DFT results

At the PET-OMat-S (machine-learned potential) level, BaCo2C2 [I4/mmm] shows an E$_f$ of 0.0 eV per atom.

According to DFT (LDA), InGaSe2 [Pmn21] has a minimum optical phonon frequency ω$_{min}$ at the Γ point (imaginary modes negative) of 44.98 cm⁻¹.

At the DFT-PBEsol level, GaAuTi [F$\bar{4}$3m] shows a ν$_{VRH}$ of 0.333, a longitudinal wave velocity of the polycrystalline aggregate of 4.552 km/s, a v$_t$ (polycrystal) of 2.277 km/s and a Debye temperature derived from elastic moduli of 289.3 K.

At the r2SCAN+rVV10 level, WSnZn$_2$Mg$_2$O$_8$ [C2/m] shows an E$_f$ of -2.1 eV per atom.

According to DFT-r2SCAN, CuAu-ordered AlGaN$_2$ [P$\bar{4}$m2] has an electron effective mass m* of 0.26 m_e.

According to Stillinger-Weber (force field), Cd$_6$Se$_3$TeS$_2$ [P31m] has a compression modulus of 54 GPa.

According to DFT-r2SCAN, W$_4$V$_5$ [P$\bar{3}$m1] has a density of electronic states g(E) within roughly 0.2 eV on either side of the Fermi level of 0.970 states/eV per atom.

According to PET-MAD-S 1.6 (machine-learned potential), ScInRb$_2$S$_4$ [P$\bar{3}$m1] has a compression modulus of 50 GPa.

At the HSE12 level, β-MnNi shows a total magnetic moment per atom of 2.5 μB/atom.

At the DFT-PBEsol level, HgZnSe2 [I-42d] shows a VRH shear modulus G of 20.51 GPa, an E$_{VRH}$ of 55.03 GPa, a C11 of 74.63 GPa, a C12 of 50.13 GPa, a C13 of 49.49 GPa and a C33 of 72.19 GPa.

According to DFT-HSE06, MoSbF$_6$ [R$\bar{3}$] (remark: doubtful: it relaxed to a cell whose proportions differ from the given one's by over 8%) has a minimum optical phonon frequency ω$_{min}$ at the Γ point (imaginary modes negative) of 51.51 cm⁻¹.

According to DFT-HSE06, NiTaP2 [P63/mmc] has an atomic volume of 14 Å^3/atom.

At the DFT-HSE06 level, HfPd4Au [F-43m] shows a calculated band gap of 0.0 eV.

According to vdW-DF2, SrBaAsI [R3m] (-1.6% (11$\bar{2}$0) biaxial strain) has a calculated minimum direct band gap of 1.380 eV.

According to DFT-r2SCAN, ZrHfO$_4$ [Cmmm] (at 6 gigapascals) has a minimum optical phonon frequency ω$_{min}$ at the Γ point (imaginary modes negative) of 92.36 cm⁻¹, a mean κ$_{lat}$ (T = 300 K) of 22.64 W/mK and a lattice thermal conductivity (κ$_{xx}$ + κ$_{yy}$ + κ$_{zz}$)/3 at 300 K with one isotope per element of 22.88 W/mK.

According to PET-OMAD-S (machine-learned potential), Ga2AlAs3 [I-4m2] (+1% biaxial strain in the (001) plane) has a strain energy of 1.373 meV atom⁻¹ and an average of the two in-plane principal stresses (tension taken as positive) of 0.956 GPa.

According to DFT-HSE06, MgScTiCSn [Pmmm] (+2.25% uniaxial strain along [010]) has an atomic volume of 17 Å^3/atom.

According to DFT-PBEsol, Ga4P2AsSb [Pmm2] (remark: doubtful) has a directionally averaged hole effective mass (harmonic mean) of 0.109 m_e.

At the DFT-PBEsol level, In$_2$YNaCl$_6$ [R3] shows a VRH shear modulus G of 5.77 GPa, an E$_{VRH}$ of 15.56 GPa, a C11 of 29.96 GPa, a C12 of 20.72 GPa and a C13 of 12.36 GPa.

At the DFT-r2SCAN level, Li$_2$ClI [I$\bar{4}$2d] shows a lattice constant a of 5.940 Å, a lattice parameter c of 11.86 Å, a density of 2.797 g/cc, an average distance from each atom to its closest neighbor of 2.492 Å and an average nearest-neighbor distance around Li (CN = 2) of 2.399 Å.

At the WC level, AuSr$_2$N [R$\bar{3}$m] shows a calculated band gap of 0.5 eV.

At the PBE0-1/3 level, W$_4$Zn$_3$CdO$_{16}$ [P2] shows a calculated minimum direct band gap of 5.951 eV.

According to DFT-PBEsol, MoSi$_2$C$_3$ [I$\bar{4}$m2] (remark: without LO-TO splitting) has an ω$_{max}$(Γ) of 782 cm⁻¹.

According to DFT-r2SCAN, TiSi$_2$C$_3$ [I$\bar{4}$m2] has a lattice constant a of 3.151 Å, a lattice parameter c of 13.61 Å, a density of 3.441 g/cc, an average distance from each atom to its closest neighbor of 1.918 Å, a d$_{min}$(Ti–first shell) of 2.022 Å and a distance from Ti to its farthest first-shell neighbor of 2.022 Å.

According to PET-OMat-S (machine-learned potential), GaOs [Pm$\bar{3}$m] (at the lattice parameters of FeGa) (remark: without LO-TO splitting) has an ω$_{max}$(Γ) of 281 cm⁻¹.

At the PBEsol+DMFT level, InZrTi [I4mm] shows a maximum long-time d-shell magnetic moment in the paramagnetic phase of 0.199 μ_B, a maximum short-time (τ = 0) d-shell moment of 1.664 μ_B and a quasiparticle mass renormalisation of 1.169.

According to HSE06+BSE, Na2H4O2BrI [Pmm2] has a binding energy of the lowest Q = 0 exciton of 0.597 eV, an energy of the first bright exciton of 4.204 eV and a n$_{BSE}$(589 nm) of 1.815.

At the DFT-PBEsol level, PbSrS$_2$O$_8$ [P$\bar{3}$m1] (remark: doubtful) shows an electron effective mass m* of 1.70 m_e.

At the DFT-HSE06 level, ZnGaN2 [P-4m2] shows a density of electronic states g(E) within roughly 0.4 eV on either side of the Fermi level of 0.329 states/eV per atom and a highest zone-center phonon frequency of the computed cell of 677.8 cm⁻¹.

At the DFT-r2SCAN level, rock-salt ZnSe shows a density of electronic states g(E) within roughly 0.2 eV on either side of the Fermi level of 0.274 states/eV per atom and a mean Fermi velocity ⟨v$_F$⟩ of 4.169 10⁵ m/s.

At the HSE12s level, Pd$_2$PtMg [P4/mmm] (+2% (001) biaxial strain) shows an atomic volume of 15 Å^3/atom.

According to DFT-HSE06, Pt$_3$Nb [Pm$\bar{3}$m] (+1% (001) biaxial strain) (remark: without LO-TO splitting) has an ω$_{max}$(Γ) of 167 cm⁻¹.